trigonal SnSi5 (#156), +2.4% (0001) biaxial strain, out-of-plane dimension fixed | GFN1-xTB (tight binding) (remark: without LO-TO splitting) | highest zone-center phonon 443 cm-1
monoclinic Pd2PtNiSi4 (#6) | SevenNet-0 (machine-learned potential) (remark: without LO-TO splitting) | highest zone-center phonon 341 cm-1
InGaSeTe (P-6m2), +1% biaxial strain in the (0001) plane | r²SCAN+rVV10 (remark: without LO-TO splitting) | highest zone-center phonon 275 cm-1
tetragonal Tl2CdTiTe4 (#121) | DFT-PBE (remark: without LO-TO splitting) | highest zone-center phonon 265 cm-1